{"compound": "MgTi2O5 (magnesium titanium oxide)", "space_group": "Cmc21", "measured": "MgTi2O5 (Cmcm): refractive index = 2.19 (at 589 nm, middle principal value), refractive index = 2.23 (at 589 nm, greatest principal value)", "method": "r2SCAN shifted to the HSE06 gap", "n_a(589 nm)": 2.14, "refractive index n along [010] at λ = 589 nm": 2.19, "index of refraction for c-polarized light (589 nm)": 2.20}
{"compound": "Fe6NiP4", "space_group": "P-6m2", "method": "r2SCAN", "D(E_F) [per eV per atom]": 0.51}
{"compound": "LiGaCrO4", "space_group": "C2/c", "method": "r2SCAN+U", "effective density of states at the valence band edge at room temperature [cm⁻³]": 4.8e+20, "splitting between the top valence band and the next same-spin band [eV]": 0.00, "energy offset to the valence-band maximum of the other spin channel [eV]": 0.74}
{"compound": "WRh7 intermetallic", "space_group": "Fm-3m", "method": "r2SCAN", "smallest rhodium–rhodium separation d_min [Å]": 2.70, "first-neighbor distance r(W–Rh) [Å]": 2.70}
{"compound": "ErAl3(BO3)4", "space_group": "R32", "method": "r2SCAN", "remark": "4f levels left out", "∂E_g/∂p [meV/GPa]": 11.5, "calculated dE_g/d ln V [eV]": -2.29, "calculated slope of the minimum direct gap vs. ln(V/V_0) [eV]": -2.28, "bulk modulus [GPa]": 199}
{"compound": "Co2Zn2B", "space_group": "P4/mbm", "method": "r2SCAN", "main component V_zz of the EFG tensor at Co [×10²¹ V/m²]": -4.96, "(V_xx − V_yy)/V_zz at the Co site": 0.48, "Co quadrupolar coupling constant C_Q (absolute value) [MHz]": 50.3, "highest NQR transition frequency for Co [MHz]": 10.5, "main component V_zz of the EFG tensor at Zn [×10²¹ V/m²]": 6.96, "(V_xx − V_yy)/V_zz at the Zn site": 0.81}
{"compound": "C30H30CoF6N6O2", "space_group": "P-1", "method": "r2SCAN+rVV10", "first-neighbor distance r(H–C) [Å]": 1.08, "first-neighbor distance r(C–O) [Å]": 1.28, "first-neighbor distance r(N–C) [Å]": 1.34, "first-neighbor distance r(C–F) [Å]": 1.35, "first-neighbor distance r(Co–O) [Å]": 2.03}
{"compound": "Hf4ZnC2P", "space_group": "P-6m2", "method": "r2SCAN", "Drude plasma frequency [eV]": 3.93, "rms Fermi velocity ⟨v_F²⟩^(1/2) [×10⁵ m/s]": 4.62, "ρλ [×10⁻¹⁶ Ω m²]": 15.5, "smallest principal plasma frequency [eV]": 1.42, "maximum plasma frequency [eV]": 4.70, "ρ × λ (best axis) [×10⁻¹⁶ Ω m²]": 10.9}
{"compound": "CrSnSe3 (chromium tin selenide)", "space_group": "P21/m", "method": "r2SCAN+rVV10", "atomic volume [Å^3/atom]": 23.4}
{"compound": "La2RuAuIn", "space_group": "P21/m", "method": "r2SCAN", "first-neighbor distance r(Ru–In) [Å]": 2.71, "first-neighbor distance r(La–Ru) [Å]": 2.79, "first-neighbor distance r(Au–In) [Å]": 2.94}
{"compound": "YScAg6", "space_group": "C2/m", "method": "r2SCAN", "imaginary part of the interband dielectric function at 3 eV": 9.7, "imaginary part of the interband dielectric function at 5 eV": 7.2}
{"compound": "Sb8Se3", "space_group": "R-3m", "system": "121Sb Mössbauer spectrum", "method": "r2SCAN+rVV10", "average isomer shift relative to InSb [mm/s]": -3.80}